Within r2SCAN+rVV10, a perovskite cell of 4 SrTiO3 units with 1 of its strontium atoms replaced by barium ((001) film at +2% biaxial strain, space group Pmm2) (remark: not checked against measurements; functionals give different space groups; for one orientation of the dopants) is found to have a ⟨Ba–X⟩ bond length of 2.819 Å, a length of the shortest bond to any barium atom of 2.748 Å, an ECN of Ba of 11.9, a maximum atomic displacement of Ba relative to its ideal position of 0.10 Å, a ⟨Sr–X⟩ bond length of 2.775 Å and a length of the shortest bond to any strontium atom of 2.645 Å. BaTiO3 in its perovskite form ((110) film at -2% biaxial strain, space group Amm2) was studied in r2SCAN+rVV10 (remark: not checked against measurements), where its ⟨Ba–X⟩ bond length equals 2.802 Å, its length of the shortest bond to any barium atom equals 2.765 Å, its ECN of Ba equals 11.9, its maximum atomic displacement of Ba relative to its ideal position equals 0.09 Å, its ⟨Ti–X⟩ bond length equals 1.951 Å and its length of the shortest bond to any titanium atom equals 1.867 Å.